Q: What does r²SCAN give for tetragonal double perovskite GaO6SbSr2 (partner: Pt(111))?
A: The W_adh with Pt(111) (DFT, r²SCAN) is 1.11 J m⁻², the ratio of work of adhesion to work of cohesion for the interface with Pt(111) (DFT-r2SCAN) is 0.33 and the specific interfacial energy in contact with platinum (111) using the r2SCAN functional is 1.98 J m⁻².

Q: What does r²SCAN give for Tl3Sr2YO8 in Pmc21?
A: The W_adh with Pt(111) (DFT, r²SCAN) is 1.28 J m⁻², the specific interfacial energy in contact with platinum (111) using the r2SCAN functional is 1.31 J m⁻² and the ratio of work of adhesion to work of cohesion for the interface with Pt(111) (DFT-r2SCAN) is 0.38.

Task: estimate the r²SCAN result for Hf3O8Pd in P2, No. 3 (partner: Pt(111)).
Answer: W_adh with Pt(111) (DFT, r²SCAN) 2.42 J m⁻² and ratio of work of adhesion to work of cohesion for the interface with Pt(111) (DFT-r2SCAN) 0.71

Q: What does r²SCAN give for wurtzite ZnO in P63mc (partner: Pt(111), face: (1 1 0))?
A: The W_adh with Pt(111) (DFT, r²SCAN) is 1.13 J m⁻², the ratio of work of adhesion to work of cohesion for the interface with Pt(111) (DFT-r2SCAN) is 0.33 and the specific interfacial energy in contact with platinum (111) using the r2SCAN functional is 1.73 J m⁻².